Simulation summary

1. monoclinic HfO₂, Ca-Zr pair (Ca(Hf)–Zr(Hf)), charge -1, spin 1/2, about C1 symmetry, nucleus: Hf with 7 O at 2.03 to 2.27 Å, 3.99 Å from the atom with the most spin: HSE06 (remark: this charge is never the stable one) atomic spin population (Voronoi partitioning) 0.006 electrons, local p-channel spin population (PAW-sphere projection) 0.002 electrons, atomic d spin population ρd (PAW sphere) 0.003 electrons
2. monoclinic ZrO₂ in P2₁/c, Cl-F pair (Cl(O)–F(O)), charge +1, spin 1/2, on the O site with 3 Zr at a mean 2.09 Å and the O site with 3 Zr at a mean 2.09 Å, about C1 symmetry, nucleus: Zr with 7 O at 2.05 to 2.28 Å, 3.18 Å from the atom with the most spin: PBEsol on HSE06 geometries atomic spin population (Voronoi partitioning) 0.119 electrons
3. 4H-SiC, Si-C pair (Si(C)–Cᵢ), 4H polytype, charge +1, spin 1/2, on the quasi-cubic site of C, about Cs symmetry, nucleus: C with 1 C at 1.43 Å and 3 Si at 1.81 to 1.85 Å, 1.43 Å from the atom with the most spin: r2SCAN on HSE06 geometries (remark: this charge is never the stable one) atomic spin population (Voronoi partitioning) 0.057 electrons
4. HfZrO₄ in Pc, F-Ti pair (F(O)–Ti(Hf)), polar orthorhombic phase, Hf and Zr in alternate (001) planes, charge -1, spin 1, on the O site with 2 Hf and 1 Zr at a mean 2.11 Å, about C1 symmetry, nucleus: F with 1 Ti at 2.19 Å, 1 Hf at 2.23 Å, 1 Zr at 2.24 Å and 1 O at 2.47 Å, part of the defect, 2.19 Å from the atom with the most spin: HSE06 atomic spin population (Voronoi partitioning) 0.034 electrons, local p-channel spin population (PAW-sphere projection) 0.002 electrons
5. Si, Ti interstitial, charge 0, spin 1, about C3v symmetry, nucleus: Si with 4 Si at 2.33 to 2.44 Å and 1 Ti at 2.43 Å, 2.43 Å from the atom with the most spin: PBEsol on HSE06 geometries (remark: the ground state is unsure) atomic spin population (Voronoi partitioning) 0.035 electrons